Task: estimate the AMSET without the carriers' screening of phonons (r2SCAN's bands fitted to HSE06's, with spin-orbit coupling) result for sulvanite Cu$_3$NbSe$_4$.
Answer: μ$_p$ at 600 K from AMSET 125 cm²/Vs, AMSET-calculated p-type power factor maximized over carrier concentration at 600 K 31.8 μW/(cm K²), AMSET thermopower at 600 K for 10¹⁹ cm⁻³ hole doping 438 μV K⁻¹, maximum p-type thermoelectric figure of merit at 600 K (assumed κ$_L$) 1.15, AMSET hole mobility along the second-best axis at 600 K 125 cm²/Vs and intrinsic hole–polar-phonon scattering rate at 600 K 16.0 per ps

Task: estimate the AMSET without the carriers' screening of phonons (r2SCAN's bands fitted to HSE06's, with spin-orbit coupling) result for rhombohedral Th$_3$PN$_3$ in #160 (temperature: 600, bands: hse06, carriers: holes, doping: 19).
Answer: μ$_p$ at 600 K from AMSET 11 cm²/Vs, AMSET hole mobility along the second-best axis at 600 K 15 cm²/Vs, relative contribution of polar optical phonons to hole scattering in the pure crystal at 600 K 90 %, intrinsic hole–polar-phonon scattering rate at 600 K 142.5 per ps, μ$_p$ from AMSET at 600 K and 10¹⁹ holes/cm³ 10 cm²/Vs and AMSET electrical conductivity at 600 K for a hole concentration of 10¹⁹ cm⁻³ 16 S/cm

Task: estimate the AMSET without the carriers' screening of phonons (r2SCAN's bands fitted to HSE06's, with spin-orbit coupling) result for tetragonal BeSiSb$_2$ in #122.
Answer: μ$_p$ at 600 K from AMSET 756 cm²/Vs, AMSET-calculated p-type power factor maximized over carrier concentration at 600 K 56.7 μW/(cm K²), AMSET thermopower at 600 K for 10¹⁹ cm⁻³ hole doping 322 μV K⁻¹, maximum p-type thermoelectric figure of merit at 600 K (assumed κ$_L$) 1.74, AMSET hole mobility along the second-best axis at 600 K 748 cm²/Vs and intrinsic hole–polar-phonon scattering rate at 600 K 4.9 per ps

Q: What does AMSET without the carriers' screening of phonons (r2SCAN's bands fitted to HSE06's, with spin-orbit coupling) give for NbSe2Cl2 in P-1?
A: The μ$_p$ at 600 K from AMSET is 3 cm²/Vs, the AMSET-calculated p-type power factor maximized over carrier concentration at 600 K is 3.0 μW/(cm K²), the AMSET thermopower at 600 K for 10¹⁹ cm⁻³ hole doping is 508 μV K⁻¹, the maximum p-type thermoelectric figure of merit at 600 K (assumed κ$_L$) is 0.17, the AMSET hole mobility along the second-best axis at 600 K is 1 cm²/Vs and the intrinsic hole–polar-phonon scattering rate at 600 K is 229.2 per ps.

Q: What does AMSET without the carriers' screening of phonons (r2SCAN's bands fitted to HSE06's, with spin-orbit coupling) give for orthorhombic BiInS$_3$ in #62 (temperature: 600, bands: hse06, carriers: holes, doping: 19)?
A: The μ$_p$ at 600 K from AMSET is 2 cm²/Vs, the AMSET hole mobility along the second-best axis at 600 K is 2 cm²/Vs, the relative contribution of polar optical phonons to hole scattering in the pure crystal at 600 K is 96 %, the intrinsic hole–polar-phonon scattering rate at 600 K is 476.0 per ps, the μ$_p$ from AMSET at 600 K and 10¹⁹ holes/cm³ is 2 cm²/Vs and the AMSET electrical conductivity at 600 K for a hole concentration of 10¹⁹ cm⁻³ is 3 S/cm.

Task: estimate the AMSET without the carriers' screening of phonons (r2SCAN's bands fitted to HSE06's, with spin-orbit coupling) result for ZnInAsS in R3m.
Answer: μ$_p$ at 600 K from AMSET 48 cm²/Vs, AMSET-calculated p-type power factor maximized over carrier concentration at 600 K 9.8 μW/(cm K²), AMSET thermopower at 600 K for 10¹⁹ cm⁻³ hole doping 294 μV K⁻¹, maximum p-type thermoelectric figure of merit at 600 K (assumed κ$_L$) 0.34, AMSET hole mobility along the second-best axis at 600 K 69 cm²/Vs and intrinsic hole–polar-phonon scattering rate at 600 K 87.8 per ps

Q: What does AMSET without the carriers' screening of phonons (r2SCAN's bands fitted to HSE06's, with spin-orbit coupling) give for hexagonal KCuSe in #194?
A: The μ$_p$ at 600 K from AMSET is 16 cm²/Vs, the AMSET-calculated p-type power factor maximized over carrier concentration at 600 K is 16.6 μW/(cm K²), the AMSET thermopower at 600 K for 10¹⁹ cm⁻³ hole doping is 418 μV K⁻¹, the maximum p-type thermoelectric figure of merit at 600 K (assumed κ$_L$) is 0.55, the AMSET hole mobility along the second-best axis at 600 K is 23 cm²/Vs and the intrinsic hole–polar-phonon scattering rate at 600 K is 194.5 per ps.

Task: estimate the AMSET without the carriers' screening of phonons (r2SCAN's bands fitted to HSE06's, with spin-orbit coupling) result for tetragonal CuCd$_2$GaTe$_4$ in #121.
Answer: μ$_p$ at 600 K from AMSET 40 cm²/Vs, AMSET-calculated p-type power factor maximized over carrier concentration at 600 K 16.9 μW/(cm K²), AMSET thermopower at 600 K for 10¹⁹ cm⁻³ hole doping 369 μV K⁻¹, maximum p-type thermoelectric figure of merit at 600 K (assumed κ$_L$) 0.65, AMSET hole mobility along the second-best axis at 600 K 38 cm²/Vs and intrinsic hole–polar-phonon scattering rate at 600 K 72.8 per ps

Task: estimate the AMSET without the carriers' screening of phonons (r2SCAN's bands fitted to HSE06's, with spin-orbit coupling) result for monoclinic Ag$_2$CdGeTe$_4$ in #7 (temperature: 600, bands: hse06, carriers: holes, doping: 19).
Answer: μ$_p$ at 600 K from AMSET 38 cm²/Vs, AMSET hole mobility along the second-best axis at 600 K 39 cm²/Vs, relative contribution of polar optical phonons to hole scattering in the pure crystal at 600 K 90 %, intrinsic hole–polar-phonon scattering rate at 600 K 65.2 per ps, μ$_p$ from AMSET at 600 K and 10¹⁹ holes/cm³ 31 cm²/Vs and AMSET electrical conductivity at 600 K for a hole concentration of 10¹⁹ cm⁻³ 50 S/cm

Task: estimate the AMSET without the carriers' screening of phonons (r2SCAN's bands fitted to HSE06's, with spin-orbit coupling) result for hexagonal Ba$_3$BiN in #194.
Answer: μ$_p$ at 600 K from AMSET 28 cm²/Vs, AMSET-calculated p-type power factor maximized over carrier concentration at 600 K 4.5 μW/(cm K²), AMSET thermopower at 600 K for 10¹⁹ cm⁻³ hole doping 272 μV K⁻¹, maximum p-type thermoelectric figure of merit at 600 K (assumed κ$_L$) 0.22, AMSET hole mobility along the second-best axis at 600 K 32 cm²/Vs and intrinsic hole–polar-phonon scattering rate at 600 K 184.1 per ps

Task: estimate the AMSET, without screening, in r2SCAN with spin-orbit coupling result for tetragonal CuGa$_3$P$_2$Se$_2$ in #115 (temperature: 600, carriers: holes, doping: 19).
Answer: μ$_p$ at 600 K from AMSET 19 cm²/Vs, AMSET thermopower at 600 K for 10¹⁹ cm⁻³ hole doping 484 μV K⁻¹ and AMSET-calculated p-type power factor maximized over carrier concentration at 600 K 26.2 μW/(cm K²)

Task: estimate the AMSET without the carriers' screening of phonons (r2SCAN's bands fitted to HSE06's, with spin-orbit coupling) result for tetragonal CdAl$_4$Sb$_4$S in #82 (temperature: 600, bands: hse06, carriers: holes, doping: 19).
Answer: μ$_p$ at 600 K from AMSET 25 cm²/Vs, AMSET hole mobility along the second-best axis at 600 K 27 cm²/Vs, relative contribution of polar optical phonons to hole scattering in the pure crystal at 600 K 88 %, intrinsic hole–polar-phonon scattering rate at 600 K 60.3 per ps, μ$_p$ from AMSET at 600 K and 10¹⁹ holes/cm³ 17 cm²/Vs and AMSET electrical conductivity at 600 K for a hole concentration of 10¹⁹ cm⁻³ 28 S/cm